ZnNb₂C in No. 194, ε_biax = +2% in the (101̄0) plane
functional: DFT-r2SCAN
remark: without LO-TO splitting
highest phonon wavenumber at q = 0 (without LO–TO splitting): 658 1/cm